First-principles data

Formula  Space group  Case  Theory  Remark  Result
Ca3InN3  Cmcm  -  DFT (PBEsol)  -  average volume per atom 17 Å^3/atom
Ca4Ni  R-3m  Zn substituting for Ni, 1 in 7  BEEF-vdW  -  D(E) averaged from about 0.4 eV below to about 0.4 eV above E<sub>F</sub> 0.801 states/eV per atom
rhombohedral MgCdHg<sub>2</sub>Te<sub>4</sub>  R3m  Cd-site Al, 1 out of 4  MACE-MPA-0 (machine-learned potential)  -  substitutional energy 0.5 eV
monoclinic Ru<sub>3</sub>Rh<sub>2</sub>CoAl<sub>6</sub>  C2/m  Ru-site Pt (site 1 of 2), 1 out of 6  DFT-LDA  doubtful: it includes the strain energy of another functional's geometry  substitutional energy -1.2 eV
rhombohedral Eu<sub>2</sub>PBr  R-3m  (10-10) surface plane, 3.6 Å slab  DFT (PBEsol)  -  vacuum work function 3.5 eV
ZrTi2Te6  P-31m  sheet, 1 layer  DFT-LDA  doubtful  vacuum work function 5.1 eV
rhombohedral Pb<sub>4</sub>SnSeTe<sub>4</sub>  R-3m  (11-20) surface plane, 9.0 Å slab  DFT (PBEsol)  -  surface energy σ 0.3 J/m2
Ga4Al3N7  R3m  O substituting for N (site 1 of 7), 4.76% O  r2SCAN meta-GGA  -  unit-cell edge length a 3.149 angstrom; unit-cell edge length c 54.14 angstrom; mean distance between the dopant and its 4 nearest neighbours 2.011 angstrom; lattice volume change on a per-atom basis 0.750 %